Computed values

| compound | symmetry | theory | Young's modulus in HSE06 [GPa] | shear modulus in HSE06 [GPa] | bulk modulus in HSE06 [GPa] | Young's modulus over density [GPa cm³/g] |
|---|---|---|---|---|---|---|
| Gd$_3$YO$_6$ | Ia-3, cubic | HSE | 163 | 62 | 142 | 23.2 |